Calculated properties

Calculations on a polar o-phase (Pca21) HfO2 (100) film with 6 layers of metal ions and vacuum on both sides (polar axis c, 1×2 cell, bare, doped with 1 Nb for Hf and 1 N for O per 51 Å² cell, dopants in the middle layers) with one-shot HSE06 on r2SCAN+rVV10 orbitals and geometries (remark: not checked against measurements; the doped film is only metastable) yield a solution energy (taking up monoclinic NbON and giving off monoclinic HfO2) of 0.516 eV per Nb.